Computed values

| Compound | Space group | Method | Result |
|---|---|---|---|
| VB$_3$ | R$\bar{3}$m | vdW-DF3-opt1 | average volume per atom 8.3 Å^3/atom |
| PdPtAu$_2$Cu$_2$In$_2$ | C222 | GAM | electronic density of states near the Fermi level (within about 0.4 eV) 0.361 states/eV per atom |
| BaSnN | P4$_2$/mmc | DFT-PBEsol | formation energy -0.29 eV/atom |
| In3GaBi4 | P-4m2 | DFT-r2SCAN | lowest Γ-point phonon frequency excluding acoustic modes (imaginary reported as negative) 23.44 cm⁻¹ |